When the reaction Ru(C2H5)Cp(CO)2* → Ru(C2H4)Cp(CO)2* + H* on Ru(0001) precovered with 1.9 (Cp) per nm² (lateral cell area: 1.59 nm²) is calculated with optB88-vdW//rev-vdW-DF2 (remark: the same calculation in rev-vdW-DF2 missed its lab check on clean surfaces' barriers), the activation barrier from the adsorbed reactant is 0.95 eV, the energy of the transition state relative to the gas-phase reactant is -1.75 eV and the energy of the transition state less that on the clean surface, both relative to the gas is 0.13 eV.

When the elementary step cyclo[C(CH2CH3)CH2CH2CH2CH2CH2]* → cyclo[C(CH2CH3)CH2CH2CH2CH2CH]* + H* on the Mo(110) surface is calculated with r²SCAN+rVV10//rev-vdW-DF2 (remark: the same calculation in rev-vdW-DF2 missed its lab check), the activation barrier from the adsorbed reactant is 0.20 eV.

We ran optB88-vdW//rev-vdW-DF2 on the elementary step BH2OC(CF3)(CHC(CF3)(O))* → BH2* + hfac* over Rh(111) (hfac: hexafluoroacetylacetonate) (remark: the same calculation in rev-vdW-DF2 missed its lab check; a bond is so stretched that an adsorbate may be little more than its pieces; the barrier may be far too high, as the path may not begin at the reactant's lowest pose) and found that its activation barrier from the adsorbed reactant is 0.68 eV.